Computed values

Formula; Symmetry; Method; Result
C16H14; P2_1; r²SCAN+rVV10; "⟨q_Bader⟩(C) -0.05 e; ⟨q_Bader⟩(H) 0.05 e"
Zr3O3N2; Cm; r2SCAN; "⟨q_Bader⟩(Zr) 2.53 e; ⟨q_Bader⟩(O) -1.38 e; ⟨q_Bader⟩(N) -1.73 e"
Na3Mn2ScSe6; C2/m; r2SCAN; "⟨q_Bader⟩(Na) 0.85 e; ⟨q_Bader⟩(Mn) 1.23 e; ⟨q_Bader⟩(Sc) 1.82 e; ⟨q_Bader⟩(Se) -1.14 e"
La5Co2Au2; P-1; r2SCAN; "⟨q_Bader⟩(La) 1.17 e; ⟨q_Bader⟩(Co) -1.36 e; ⟨q_Bader⟩(Au) -1.56 e"
C7H8IN; P2_12_12_1; r²SCAN+rVV10; "⟨q_Bader⟩(C) 0.00 e; ⟨q_Bader⟩(H) 0.14 e; ⟨q_Bader⟩(N) -1.23 e; ⟨q_Bader⟩(I) 0.08 e"
Sc2ZnSn; P4/mmm; r2SCAN; "⟨q_Bader⟩(Sc) 1.28 e; ⟨q_Bader⟩(Zn) -0.99 e; ⟨q_Bader⟩(Sn) -1.57 e"
La2PdCu3; Fmmm; r2SCAN; "⟨q_Bader⟩(La) 1.48 e; ⟨q_Bader⟩(Pd) -1.13 e; ⟨q_Bader⟩(Cu) -0.61 e"
TiTaPdAu; P4mm; r2SCAN; "⟨q_Bader⟩(Ti) 1.32 e; ⟨q_Bader⟩(Ta) 0.50 e; ⟨q_Bader⟩(Pd) -0.79 e; ⟨q_Bader⟩(Au) -1.03 e"
ZrTa4Nb; P-3m1; r2SCAN; "⟨q_Bader⟩(Zr) 0.89 e; ⟨q_Bader⟩(Ta) -0.23 e; ⟨q_Bader⟩(Nb) 0.04 e"
Sr3ZnAs3; Cmce; r²SCAN+rVV10; "⟨q_Bader⟩(Sr) 1.42 e; ⟨q_Bader⟩(Zn) 0.31 e; ⟨q_Bader⟩(As) -1.52 e"
BaRhAl6; P4/mmm; r2SCAN; "⟨q_Bader⟩(Ba) 1.07 e; ⟨q_Bader⟩(Rh) -3.66 e; ⟨q_Bader⟩(Al) 0.43 e"
Zr2Ni2AlSb; I-42d; r2SCAN; "⟨q_Bader⟩(Zr) 1.53 e; ⟨q_Bader⟩(Ni) -1.75 e; ⟨q_Bader⟩(Al) 1.09 e; ⟨q_Bader⟩(Sb) -0.65 e"
TiCo4Ga5; P4/mmm; r2SCAN; "⟨q_Bader⟩(Ti) 0.95 e; ⟨q_Bader⟩(Co) -0.34 e; ⟨q_Bader⟩(Ga) 0.08 e"
Rb2ThPuS4; P2/m; r²SCAN+rVV10; "⟨q_Bader⟩(Rb) 0.78 e; ⟨q_Bader⟩(Th) 2.27 e; ⟨q_Bader⟩(Pu) 1.63 e; ⟨q_Bader⟩(S) -1.37 e"
Zr3PtAl3Ge2; P-62m; r2SCAN; "⟨q_Bader⟩(Zr) 1.40 e; ⟨q_Bader⟩(Pt) -3.93 e; ⟨q_Bader⟩(Al) 1.46 e; ⟨q_Bader⟩(Ge) -2.33 e"
ordered Ba0.5Sr0.5CuSeF; P4mm; r2SCAN; "⟨q_Bader⟩(Ba) 1.55 e; ⟨q_Bader⟩(Sr) 1.63 e; ⟨q_Bader⟩(Cu) 0.34 e; ⟨q_Bader⟩(Se) -1.07 e; ⟨q_Bader⟩(F) -0.86 e"